With rev-vdW-DF2, we obtain for cobalt(III) chloride [#148] a lattice constant a of 5.726 Å, a ρ of 3.464 g/cm^3 and a mean NN distance of 2.239 Å.
Calculations on Cd5HgS3Te3 [Cm] with hybrid DFT (HSE06) yield a lattice constant a of 16.30 Å, a b-axis lattice constant of 4.413 Å, a c-axis length of 10.47 Å, a ρ of 5.684 g/cm^3, a mean NN distance of 2.631 Å and an angle β between the conventional lattice vectors a and c of 105.6 degrees.
Calculations on Cu2CoS3 [Pmmn] (+1% uniaxial strain along [001]) with DFT (r2SCAN) yield a lattice constant a of 3.726 Å, a b-axis lattice constant of 11.18 Å, a c-axis length of 5.163 Å, a ρ of 4.357 g/cm^3, a mean NN distance of 2.149 Å and a minimum first-shell distance around Cu of 2.231 Å.
With HSE06+D3, we obtain for AsOF [Cc] (at 2 GPa) a lattice constant a of 4.451 Å, a b-axis lattice constant of 9.194 Å, a c-axis length of 4.495 Å, a ρ of 3.978 g/cm^3, a mean NN distance of 1.775 Å and a minimum first-shell distance around F of 1.787 Å.
Calculations on Co3 Fe2 Pd2 [#12] with DFT (PBEsol) yield a lattice constant a of 8.139 Å, a b-axis lattice constant of 3.634 Å, a c-axis length of 5.752 Å, a ρ of 9.892 g/cm^3, a mean NN distance of 2.498 Å and an angle β between the conventional lattice vectors a and c of 98.39 degrees.
Calculations on chromium diboride [#65] (spins up-down-up-down) with DFT (PBEsol) yield a lattice constant a of 2.952 Å, a b-axis lattice constant of 5.077 Å, a c-axis length of 2.997 Å, a ρ of 5.443 g/cm^3 and a mean NN distance of 1.884 Å. In experiments on CrB2 (P6/mmm), the density is 5.22 g/cm³ (pycnometry).
With DFT (r2SCAN), we obtain for MgZnSc4Se8 [F-43m] a lattice constant a of 11.10 Å, a ρ of 4.382 g/cm^3 and a mean NN distance of 2.567 Å.
Calculations on Au2 Ba1 Se4 V1 [#23] (spins ferromagnetic) with DFT (PBEsol) yield a lattice constant a of 6.392 Å, a b-axis lattice constant of 7.826 Å, a c-axis length of 8.281 Å, a ρ of 7.200 g/cm^3 and a mean NN distance of 2.499 Å.